DFT results

| formula | symmetry | system | method | remark | conduction-band effective mass [m₀] | observed |
|---|---|---|---|---|---|---|
| Cs₃Rb₂AuSbP | R3m | - | MS0 | - | 0.26 | - |
| ordered SnSe₀.₇₅Te₀.₂₅ | - | 2D slab, in-plane strain: +0.75%, biaxial | GLLB-SC | doubtful | 0.18 | - |
| C₁₄H₈Fe₂N₆O₄S₄ | P-1 | P = 2 GPa | rVV10 | doubtful | 5.87 | - |
| AlAsSe | P2₁/m | - | MS2 | - | 0.28 | - |
| Cu₂CdGeS₃Se | Cm | - | SCAN | - | 0.10 | - |
| 10H-zinc(II) sulfide | - | - | HSE06 hybrid DFT | - | 0.20 | ZnS (phase not stated): electron mass 0.28 m_e (at Γ) |
| beta-beryllium monoxide | - | +3% biaxial strain parallel to (100) | r2SCAN meta-GGA | - | 0.55 | - |
| TiMnO₄ | P2₁/c | +1% biaxial strain parallel to (001) | r2SCAN meta-GGA | - | 0.62 | - |